Crystal	Space group	Method	Electron effective mass [m_e]
KIrSe2	P-3m1	DFT (r2SCAN)	0.38